First-principles data

formula  space group  method  result
hexagonal francium nickel bromide FrNiBr3  No. 194  r²SCAN+U+rVV10  sizes of spin moments (with spin-orbit coupling, Ni) 1.63 μB
monoclinic C16Cl6F4  No. 14  r²SCAN+rVV10  energy above hull 174 meV/atom; cohesive energy 5.49 eV/atom; density 2.22 g/cm³